Calculated properties

At the HISS level, a thin (100)-oriented layer of Mg2LaSnGe (thickness ~9 Å, Cd replacing the outermost Mg atoms) shows a calculated band gap of 0.00 eV.